DFT results

Calculations on CsCrMo2O8 (P-3m1, #164) with PBE+U yield a length of lattice vector a of 5.744 angstrom and a lattice constant c of 8.317 angstrom.
Calculations on MgBeO2 (P3m1) (+1.5% uniaxial strain along [1-100]) with GW (G₀W₀@PBE) yield a calculated minimum direct band gap of 6.948 eV.
With PBEsol, we obtain for cubic SnHfO3 a harmonic mean of the directional hole effective masses of 0.372 m_e, an isotropic shear modulus μ (Hill approximation) of 87.35 GPa, a polycrystalline Young's modulus (Hill) of 225.9 GPa, a c11 of 360.1 GPa and a c12 of 92.76 GPa.
Calculations on ScGaO3 (P63/mmc, #194) (+2% biaxial strain in the (0001) plane) with r2SCANh yield a calculated minimum direct band gap of 4.535 eV.
With PBEsol, we obtain for Zr3CN2 (P-3m1, #164) a length of lattice vector a of 3.252 angstrom, a lattice constant c of 7.938 angstrom, a mass per unit volume of 7.165 g/cc, a ⟨dNN⟩ of 2.282 angstrom, a smallest first-neighbour distance of zirconium of 2.273 angstrom and a longest Zr bond length in the first coordination shell of 2.326 angstrom.
Calculations on Fe2SeS (P-6m2, #187) (on the lattice of Ti2SeS) with PET-OMat-S (machine-learned potential) yield a minimum optical phonon frequency ω_min at the Γ point (imaginary modes negative) of 93.59 cm-1.
Calculations on CdHgTe2 (R3m, #160) (+4.5% uniaxial strain along [0001]) with PBEsol yield a length of lattice vector a of 4.537 angstrom, a lattice constant c of 23.47 angstrom, a mass per unit volume of 6.768 g/cc, a ⟨dNN⟩ of 2.824 angstrom, a smallest first-neighbour distance of cadmium of 2.818 angstrom and a longest Cd bond length in the first coordination shell of 2.855 angstrom.
Calculations on NbW2MoSi8 (Cmmm) (+3% biaxial strain in the (100) plane) with PBEsol yield a cell volume per atom of 14.3 Å^3/atom.
Calculations on Ba2InNbO6 (P4/mmm, #123) (+1% biaxial strain in the (001) plane) with revPBE yield a calculated bandgap energy of 0.35 eV.
With LAK, we obtain for Fe2Co3Pt3 (P4mm) (on the lattice of Fe2Co3Ni3) a calculated bandgap energy of 0.00 eV.
Calculations on TiMoS4 (Cm, #8) with optB88-vdW yield an electronic density of states near the Fermi level (within about 0.2 eV) of 0.616 states/eV per atom.
With LDA, we obtain for Sc3TiN4 (Pm-3m, #221) (remark: doubtful: it includes the strain energy of another functional's geometry) a heat of formation of -2.36 eV atom⁻¹.